According to r2SCAN, a statistically disordered mixed crystal of Bi12Ge0.333Sn0.667O20 (I23, #197) has an average volume per atom of 16.2 Å³ per atom.
According to r2SCAN+rVV10, V2CSe2 (P-3m1, #164) has an average volume per atom of 14.9 Å³ per atom.
According to r2SCAN+rVV10, Nb2NiSe2S4 (C2/m) has an average volume per atom of 19.8 Å³ per atom.
At the r2SCAN+U level, a statistically disordered mixed crystal of Bi2Fe0.5Al3.5O9 (Pbam, #55) shows an average volume per atom of 12.2 Å³ per atom.